Computed values

Task: estimate the HSE06 result for Ga4SnSb2Se in No. 121.
Answer: computed band gap 0.7 eV

Task: estimate the PBEsol result for U3Ni3Sb4 in No. 220.
Answer: computed band gap 0.0 eV
In the lab, it shows a band gap of 0.27 eV (Y3Au3Sb4 type, polycrystal, thermal gap from exp(Eg/2kT) above about 230 K, resistivity and Hall effect).

Q: What does r2SCAN+D4 give for hexagonal GeSb4Te7 in P-3m1?
A: The computed band gap is 0.4 eV.
In the lab, GeSb4Te7 (amorphous) shows an optical gap of 0.5 eV (film, optical transmission).

Q: What does HSE06 give for Cu4ScIn3Si4S16 in P-4?
A: The computed band gap is 2.8 eV.

Q: What does HSE06+D3 give for (NH4)8(SeO3I)(IO4)7 in No. 1?
A: The computed band gap is 2.9 eV.

Task: estimate the HSE06 result for InN.
Answer: computed band gap 0.7 eV
Measurements on InN (P63mc) find a band gap of 0.7 eV (wurtzite, 298 K, approximate).

Q: What does HSE06 give for La2MgO2 in No. 139?
A: The computed band gap is 0.0 eV.

Q: What does HSE06 give for As2Se3 in No. 2?
A: The computed band gap is 1.9 eV.
When As2Se3 (phase not stated) is measured, the optical gap is 1.78 eV (single crystal, 298 K, photon energy where absorption coefficient is 100 cm-1).

Q: What does r2SCAN+U give for FeAl5B3As8O32(AsO4) in No. 5?
A: The computed band gap is 3.3 eV.

Task: estimate the r2SCAN result for BaYCuSe3 in No. 11.
Answer: computed band gap 0.9 eV

Q: What does HSE06 give for NbO(AsO4) in P4/n?
A: The computed band gap is 4.7 eV.

Q: What does HSE06 give for Ag3NbO4 in No. 2?
A: The computed band gap is 2.0 eV.

Q: What does HSE06 give for Ca3Mg3Te2O12 in R3?
A: The computed band gap is 4.9 eV.

Q: What does r2SCAN+U give for V5O12 in No. 2?
A: The computed band gap is 0.8 eV.

Task: estimate the r2SCAN result for Cs3Na2Ti8O18 in No. 6.
Answer: computed band gap 0.0 eV

Task: estimate the r2SCAN result for Nd(HF)(BF4)2F in No. 11 (remark: 4f levels left out).
Answer: computed band gap 8.6 eV